Relaxed structures from a DFT study of these cases:
- rock-salt BaO with 2 Mg for Ba in 16 formula units; one quasi-random cell, stress-free
- rock-salt MgO; stress-free

They can include metastable forms, forms that only their symmetry keeps from distorting, and reference structures, such as a clean host or a free molecule. Many lattices were held, and may come from another functional. Learned potentials proposed many of the starting structures, and made any amorphous part.

A crystal, started in the rock salt structure (14 Ba, 2 Mg and 16 O atoms), loosely relaxed in PBEsol with the lattice free:
32
Lattice="5.4253 5.3295 5.4228 5.4495 5.3534 -5.4707 -5.483 5.411 -5.4466" pbc="T T T"
O 2.649 8.817 -8.166
Ba -0.052 8.121 -8.129
O 0.192 10.807 -8.071
Mg 2.224 10.799 -7.788
O 2.545 10.867 -5.761
O -2.741 5.671 -5.67
Ba 2.67 8.137 -5.556
Ba 0.151 5.385 -5.407
O 5.159 8.132 -5.411
O 5.337 13.501 -5.384
O -0.533 8.054 -5.248
Mg -2.33 7.366 -4.848
O -2.807 7.521 -2.95
O 2.697 8.155 -2.861
Ba 5.361 8.046 -2.758
O 5.607 10.761 -2.77
Ba 2.696 10.882 -2.76
O 0.404 5.432 -2.739
Ba 0.018 2.842 -2.64
Ba 0.098 7.993 -2.62
Ba 2.857 5.351 -2.523
O 8.179 10.81 -0.343
Ba 8.166 8.049 -0.103
Ba 0.044 0.147 0.034
Ba 0.006 5.411 -0.026
O 5.343 8.105 0.016
Ba 5.344 5.38 0.092
O 2.648 5.741 0.077
Ba 2.692 8.33 0.194
O 8.158 8.101 2.388
Ba 2.748 5.032 2.564
O 5.48 5.399 2.735

A crystal, started in the rock salt structure (Ba7MgO8), relaxed in PBEsol with the lattice free:
{"group": "Cm", "cell": {"a": 10.919, "b": 15.209, "c": 9.388, "beta": 124.6}, "sites": [["Ba", "2a", 0.0051, 0, 0.7583], ["Ba", "2a", 0.2561, 0, 0.2631], ["Ba", "4b", 0.0081, 0.2556, 0.7468], ["Ba", "4b", 0.1257, 0.3795, 0.5], ["Ba", "4b", 0.1483, 0.1253, 0.515], ["Ba", "4b", 0.2558, 0.2599, 0.243], ["Ba", "4b", 0.389, 0.3719, 0.0122], ["Ba", "4b", 0.3902, 0.118, 0.0053], ["Mg", "2a", 0.099, 0.5, 0.8536], ["Mg", "2a", 0.3392, 0.5, 0.3327], ["O", "2a", 0.2288, 0.5, 0.7689], ["O", "2a", 0.2313, 0, 0.7525], ["O", "2a", 0.477, 0, 0.2528], ["O", "2a", 0.4777, 0.5, 0.2604], ["O", "4b", 0.0068, 0.2523, 0.2554], ["O", "4b", 0.1096, 0.3867, 0.9592], ["O", "4b", 0.1184, 0.1276, 0.9892], ["O", "4b", 0.2546, 0.2507, 0.7538], ["O", "4b", 0.3629, 0.1399, 0.4683], ["O", "4b", 0.3636, 0.3933, 0.4667]]}

A crystal, started in the rock salt structure (Ba7MgO8), relaxed in r2SCAN+rVV10 with the lattice free:
{"group": "Cm", "cell": {"a": 10.951, "b": 15.287, "c": 9.431, "beta": 124.49}, "sites": [["Ba", "2a", 0.0033, 0, 0.7586], ["Ba", "2a", 0.2548, 0, 0.2623], ["Ba", "4b", 0.0066, 0.2551, 0.7449], ["Ba", "4b", 0.125, 0.3797, 0.4999], ["Ba", "4b", 0.148, 0.1253, 0.5152], ["Ba", "4b", 0.254, 0.2602, 0.2411], ["Ba", "4b", 0.3881, 0.3718, 0.0126], ["Ba", "4b", 0.3897, 0.1178, 0.005], ["Mg", "2a", 0.0995, 0.5, 0.8537], ["Mg", "2a", 0.3405, 0.5, 0.3348], ["O", "2a", 0.2284, 0.5, 0.7695], ["O", "2a", 0.231, 0, 0.7522], ["O", "2a", 0.4766, 0.5, 0.2613], ["O", "2a", 0.4785, 0, 0.2535], ["O", "4b", 0.0082, 0.2521, 0.2562], ["O", "4b", 0.1095, 0.3877, 0.9576], ["O", "4b", 0.1201, 0.1276, 0.9905], ["O", "4b", 0.2571, 0.251, 0.7553], ["O", "4b", 0.3632, 0.1398, 0.4683], ["O", "4b", 0.3642, 0.3941, 0.4665]]}

A crystal, started in the rock salt structure (Ba7MgO8), relaxed in LDA with the lattice free:
{"group": "Cm", "cell": {"a": 10.784, "b": 15.061, "c": 9.297, "beta": 124.63}, "sites": [["Ba", "2a", 0.0028, 0, 0.7578], ["Ba", "2a", 0.2541, 0, 0.2623], ["Ba", "4b", 0.0067, 0.2548, 0.7446], ["Ba", "4b", 0.1261, 0.3797, 0.5009], ["Ba", "4b", 0.1487, 0.1251, 0.5156], ["Ba", "4b", 0.2545, 0.2604, 0.2406], ["Ba", "4b", 0.3889, 0.372, 0.0132], ["Ba", "4b", 0.3902, 0.1179, 0.0059], ["Mg", "2a", 0.0972, 0.5, 0.8513], ["Mg", "2a", 0.3379, 0.5, 0.3316], ["O", "2a", 0.2296, 0.5, 0.7699], ["O", "2a", 0.2314, 0, 0.7536], ["O", "2a", 0.4773, 0.5, 0.2604], ["O", "2a", 0.4779, 0, 0.254], ["O", "4b", 0.0085, 0.2518, 0.2588], ["O", "4b", 0.1093, 0.3867, 0.9578], ["O", "4b", 0.1197, 0.1276, 0.9887], ["O", "4b", 0.2559, 0.2508, 0.7565], ["O", "4b", 0.3631, 0.1397, 0.4666], ["O", "4b", 0.364, 0.3932, 0.4663]]}

A crystal, started in the rock salt structure (Ba7MgO8), loosely relaxed in PBEsol with the lattice free:
{"group": "Cm", "cell": {"a": 10.89, "b": 15.224, "c": 9.447, "beta": 125.08}, "sites": [["Ba", "2a", 0.0145, 0, 0.2554], ["Ba", "2a", 0.2463, 0.5, 0.7506], ["Ba", "4b", 0.1298, 0.1205, 0.9925], ["Ba", "4b", 0.1355, 0.3744, 0.0092], ["Ba", "4b", 0.2482, 0.2444, 0.739], ["Ba", "4b", 0.3675, 0.1269, 0.504], ["Ba", "4b", 0.3786, 0.3808, 0.4956], ["Ba", "4b", 0.493, 0.2399, 0.2351], ["Mg", "2a", 0.3377, 0, 0.8438], ["Mg", "2a", 0.4952, 0, 0.3218], ["O", "2a", 0.2802, 0.5, 0.2432], ["O", "2a", 0.2869, 0, 0.2573], ["O", "2a", 0.4676, 0, 0.7595], ["O", "2a", 0.4763, 0.5, 0.751], ["O", "4b", 0.0092, 0.2489, 0.7463], ["O", "4b", 0.1002, 0.3934, 0.4587], ["O", "4b", 0.1043, 0.1395, 0.4599], ["O", "4b", 0.2437, 0.2489, 0.2495], ["O", "4b", 0.355, 0.1132, 0.9528], ["O", "4b", 0.367, 0.3719, 0.98]]}

A crystal, started in the rock salt structure (Ba7MgO8), loosely relaxed in PBEsol with the lattice free:
{"group": "P-1", "cell": {"a": 9.285, "b": 9.43, "c": 9.447, "alpha": 108.89, "beta": 107.32, "gamma": 111.42}, "sites": [["Ba", "2i", 0.1055, 0.4949, 0.8504], ["Ba", "2i", 0.1138, 0.2561, 0.1147], ["Ba", "2i", 0.1591, 0.0245, 0.3889], ["Ba", "2i", 0.1691, 0.7964, 0.6109], ["Ba", "2i", 0.368, 0.9931, 0.1141], ["Ba", "2i", 0.3681, 0.2687, 0.8791], ["Ba", "2i", 0.3689, 0.5133, 0.6009], ["Mg", "2i", 0.3416, 0.7109, 0.2788], ["O", "2i", 0.1297, 0.255, 0.6269], ["O", "2i", 0.1301, 0.9883, 0.8586], ["O", "2i", 0.1544, 0.7509, 0.1462], ["O", "2i", 0.2075, 0.5729, 0.3749], ["O", "2i", 0.3345, 0.2396, 0.3193], ["O", "2i", 0.3435, 0.5143, 0.1052], ["O", "2i", 0.3444, 0.7413, 0.8312], ["O", "2i", 0.4228, 0.0812, 0.6613]]}

A crystal, started in the rock salt structure (14 Ba, 2 Mg and 16 O atoms), loosely relaxed in PBEsol with the lattice free:
32
Lattice="5.4349 5.3358 5.4612 5.4331 5.3466 -5.4701 -5.489 5.4006 -5.4719" pbc="T T T"
Ba -0.232 8.03 -8.174
O 2.557 8.489 -8.202
O 0.141 10.628 -8.113
Mg 2.168 10.578 -7.818
O 2.476 10.696 -5.8
Ba 2.624 13.348 -5.662
Ba 2.626 8.085 -5.456
O 5.127 7.983 -5.408
O 5.265 13.347 -5.409
O -0.593 7.902 -5.306
Mg -2.396 7.234 -4.888
O -2.833 7.215 -2.985
O 0.343 5.331 -2.768
Ba 5.492 7.967 -2.799
O 2.651 8.072 -2.813
O 5.592 10.644 -2.757
Ba 2.637 10.777 -2.828
Ba 0.063 2.777 -2.678
Ba -0.076 7.912 -2.661
O -0.044 10.661 -2.724
Ba 2.813 5.346 -2.65
O 8.112 10.731 -0.25
O 2.628 10.908 -0.318
Ba 0.037 5.307 -0.05
Ba 0.019 0.029 0.008
O 2.602 5.656 -0.013
O 5.288 7.963 0.032
Ba 2.653 8.253 0.032
Ba 5.508 10.604 0.013
Ba 5.241 5.261 0.07
O 8.082 8.026 2.314
Ba 2.719 5.666 2.656

A crystal, started in the rock salt structure (14 Ba, 2 Mg and 16 O atoms), loosely relaxed in PBEsol with the lattice free:
32
Lattice="5.4524 5.3349 5.4535 5.4024 5.3587 -5.4275 -5.5092 5.4153 -5.4774" pbc="T T T"
O 0.391 10.78 -8.305
Ba -0.028 8.051 -8.125
O -2.849 7.974 -7.856
O 2.627 13.16 -7.941
Ba 2.797 8.081 -5.618
O 0.358 8.034 -5.458
Ba -0.041 10.621 -5.505
Ba -0.005 5.482 -5.407
Ba 2.607 13.297 -5.43
O 2.745 5.285 -5.301
O -2.762 5.924 -5.204
O 2.765 10.669 -5.12
Mg -3.207 6.088 -3.298
Ba -0.067 7.946 -2.804
O -0.024 10.666 -2.787
O 0.231 5.305 -2.74
Ba 5.307 8.057 -2.688
O 5.445 10.68 -2.688
Ba 2.73 5.293 -2.619
Ba 2.643 10.716 -2.634
O 2.71 7.943 -2.418
Mg 2.315 2.655 -0.361
Ba -0.014 5.345 -0.065
Ba 10.77 10.682 -0.05
O 0.292 2.617 -0.037
O 2.789 4.623 0.013
O 0.081 8.021 0.036
O 5.407 7.972 0.002
Ba 2.665 8.361 0.159
Ba 2.705 5.094 2.561
O 2.72 7.675 2.652
Ba 5.376 8.011 2.658
